Computed values

* O DB with two Hf back bonds near the amorphous HfO<sub>2</sub>/monolayer MoS<sub>2</sub> interface, 1.2 Å from interface 1 on the amorphous HfO<sub>2</sub> side: HSE06+D3(BJ) (remark: one site in one model; shallow levels aren't counted) thermodynamically stable charge state for a Fermi energy at the VBM of single-layer MoS<sub>2</sub> 1 e, charge state with the lowest formation energy for E<sub>F</sub> at the CBM of ML MoS<sub>2</sub> -1 e